Simulation summary

clean (0001) surface of ruthenium, reaction Ru(tmm)(CO)3 → C7H5O3Ru* + H* (by C-H scission; Ru(tmm)(CO)3 = tricarbonyl(trimethylenemethane)ruthenium) at a full inhibitor layer of diethyl disulfide (bound by Et2S2 → 2 C2H5S*; 2.5 per nm²), 1.57 nm² cell by optB88-vdW//r²SCAN+rVV10 (remark: not checked against measurements; an unconfirmed saddle; the inhibitors move aside, over an unknown barrier) => transition-state level, with the zero of energy at the separated reactants 0.55 eV, activation barrier relative to the adsorbed state 1.06 eV, ΔE<sub>TS</sub> = E<sub>TS</sub>(with inhibitor) − E<sub>TS</sub>(without inhibitor), best site on each surface 3.27 eV
amorphous HfO2 with 6.7 OH per nm², reaction O-[C3H9Si]* + Hf(NO3)4 → O-Hf(NO3)3* + [C3H9Si]NO3 at a full inhibitor layer of (dimethylamino)trimethylsilane (bound by SiMe3(NMe2) + H* → SiC3H9* + C2H7N; 2.5 per nm²), less one molecule per cell,, 1.19 nm² cell by HSE06-D3(BJ)//r²SCAN+rVV10 (remark: not checked against measurements; one patch of a glass that a learned potential made) => transition-state level, with the zero of energy at the separated reactants 0.08 eV, activation barrier relative to the adsorbed state 2.10 eV, reaction energy before product desorption, relative to the separated reactants -0.51 eV, overall energy change of reaction from isolated reactants to isolated products -0.08 eV
amorphous Si2N2O with 1.7 NH2, 3.4 OH and 3.4 NH per nm², reaction O-H* + Ru(EtCp)2 → O-Ru(EtCp)* + EtCpH (Ru(EtCp)2 = bis(ethylcyclopentadienyl)ruthenium) at a full inhibitor layer of (dimethylamino)trimethylsilane (bound by SiMe3(NMe2) + H* → SiC3H9* + C2H7N; 2.5 per nm²), 1.18 nm² cell by optB88-vdW//r²SCAN+rVV10 (remark: not checked against measurements; from a constrained structure, not a true saddle; its edge-sharing tetrahedra may be unusually reactive; one patch of a glass that a learned potential made; the slab has a lower form) => transition-state level, with the zero of energy at the separated reactants 4.05 eV, activation barrier relative to the adsorbed state 4.93 eV, ΔE<sub>TS</sub> = E<sub>TS</sub>(with inhibitor) − E<sub>TS</sub>(without inhibitor), best site on each surface 3.21 eV
bare TiN(100), reaction Ir(acac)3 → IrC5H7O2* + C5H7O2* + C5H7O2* (in which further bonds part too; Ir(acac)3 = tris(acetylacetonato)iridium), 1.78 nm² cell by RPBE//r²SCAN+rVV10 (remark: r2SCAN+rVV10 missed its lab check on barriers; a structure isn't fully relaxed) => transition-state level, with the zero of energy at the separated reactants 0.72 eV
clean (110) surface of tungsten, reaction [C6H5N]H* + Hf(OiPr)4 → [C6H5N]Hf(OiPr)3* + iPrOH (Hf(OiPr)4 = tetraisopropoxohafnium) at a full inhibitor layer of aniline (bound by aniline → C6H6N* + ½ H2; 2.7 per nm²), 1.48 nm² cell by rev-vdW-DF2//r²SCAN+rVV10 (remark: not checked against measurements; an unconfirmed saddle) => transition-state level, with the zero of energy at the separated reactants -0.09 eV, activation barrier relative to the adsorbed state 1.08 eV
bare Cu(111), reaction [C6H5N]H* + Cu(hfac)2 → [C6H5N]Cu(hfac)* + Hhfac (Cu(hfac)2 = bis(hexafluoroacetylacetonato)copper) at a full inhibitor layer of aniline (bound by aniline → C6H6N* + ½ H2; 5.4 per nm²), 1.48 nm² cell by r²SCAN+rVV10 (remark: not checked against measurements; a lower path may exist; from a constrained structure, not a true saddle) => transition-state level, with the zero of energy at the separated reactants 4.87 eV
bare Mo(110), reaction Ta(NtBu)(NMe2)3 → Ta(NtBu)(NMe2)2* + NMe2* (Ta(NtBu)(NMe2)3 = (tert-butylimido)tris(dimethylamido)tantalum) at a full inhibitor layer of butanethiol (bound by BuSH → C4H9S* + ½ H2; 5.9 per nm²), 1.54 nm² cell by optB88-vdW//r²SCAN+rVV10 (remark: not checked against measurements; from a constrained structure, not a true saddle) => transition-state level, with the zero of energy at the separated reactants 7.50 eV, activation barrier relative to the adsorbed state 8.35 eV, ΔE<sub>TS</sub> = E<sub>TS</sub>(with inhibitor) − E<sub>TS</sub>(without inhibitor), best site on each surface 10.94 eV
amorphous SiO<sub>2</sub> with 4.1 OH per 100 Å² of surface, reaction O-H* + Al(iBu)3 → O-Al(iBu)2* + isobutane (Al(iBu)3 = triisobutylaluminium) at a full inhibitor layer of (dimethylamino)trimethylsilane (bound by SiMe3(NMe2) + H* → SiC3H9* + C2H7N; 2.8 per nm²), 1.45 nm² cell by HSE06-D3(BJ)//r²SCAN+rVV10 (remark: not checked against measurements; one patch of a glass that a learned potential made; the slab has a lower form) => transition-state level, with the zero of energy at the separated reactants 1.10 eV, activation barrier relative to the adsorbed state 1.91 eV, ΔE<sub>TS</sub> = E<sub>TS</sub>(with inhibitor) − E<sub>TS</sub>(without inhibitor), best site on each surface 2.21 eV, reaction energy before product desorption, relative to the separated reactants -1.88 eV, overall energy change of reaction from isolated reactants to isolated products -1.43 eV
amorphous Si3N4 with 4.3 NH2 and 4.3 NH per nm², reaction Ru(tmm)(CO)3 → Ru(tmm)(CO)2* + CO (Ru(tmm)(CO)3 = tricarbonyl(trimethylenemethane)ruthenium) at a full inhibitor layer of 1,2-ethanedithiol (bound by ethanedithiol + NH2* → C2H5S2* + NH3; 3.4 per nm²), less one molecule per cell,, 1.16 nm² cell by rev-vdW-DF2//r²SCAN+rVV10 (remark: not checked against measurements; an unconfirmed saddle; its edge-sharing tetrahedra may be unusually reactive; one patch of a glass that a learned potential made; the reference layer relaxed to a lower form; the slab has a lower form) => transition-state level, with the zero of energy at the separated reactants 1.45 eV, ΔE<sub>TS</sub> = E<sub>TS</sub>(with inhibitor) − E<sub>TS</sub>(without inhibitor), best site on each surface 0.46 eV
bare NiSi(010), in the setting Pnma, whose b is the shortest axis, reaction Ru(EtCp)2 → C14H17Ru* + H* (by C-H scission; Ru(EtCp)2 = bis(ethylcyclopentadienyl)ruthenium) at a full inhibitor layer of aniline (bound by aniline → C6H6N* + H*; 2.7 per nm²), less one molecule per cell,, 1.13 nm² cell by optB88-vdW//r²SCAN+rVV10 (remark: not checked against measurements; the slab has a lower form) => transition-state level, with the zero of energy at the separated reactants -0.10 eV, ΔE<sub>TS</sub> = E<sub>TS</sub>(with inhibitor) − E<sub>TS</sub>(without inhibitor), best site on each surface 0.87 eV, reaction energy before product desorption, relative to the separated reactants -0.15 eV
clean (0001) surface of cobalt, reaction CoCp(CO)2 → Co(CO)2* + C5H5* (CoCp(CO)2 = dicarbonyl(cyclopentadienyl)cobalt) at a full inhibitor layer of acetylacetone (enol) (bound by Hacac → C5H7O2* + ½ H2; 2.7 per nm²), less one molecule per cell,, 1.47 nm² cell by optB88-vdW//r²SCAN+rVV10 (remark: not checked against measurements; from a constrained structure, not a true saddle; other bonds change too) => transition-state level, with the zero of energy at the separated reactants -1.04 eV, activation barrier relative to the adsorbed state 1.06 eV, ΔE<sub>TS</sub> = E<sub>TS</sub>(with inhibitor) − E<sub>TS</sub>(without inhibitor), best site on each surface 1.03 eV
bare amorphous Al<sub>2</sub>O<sub>3</sub> substrate, reaction Ru(tmm)(CO)3 → Ru(tmm)(CO)2* + CO (Ru(tmm)(CO)3 = tricarbonyl(trimethylenemethane)ruthenium) at a full inhibitor layer of aniline (bound by aniline → C6H6N* + H*; 2.7 per nm²), less one molecule per cell,, 1.11 nm² cell by optB88-vdW//r²SCAN+rVV10 (remark: not checked against measurements; an unconfirmed saddle; one patch of a glass that a learned potential made) => transition-state level, with the zero of energy at the separated reactants 0.82 eV, activation barrier relative to the adsorbed state 2.01 eV, ΔE<sub>TS</sub> = E<sub>TS</sub>(with inhibitor) − E<sub>TS</sub>(without inhibitor), best site on each surface 0.95 eV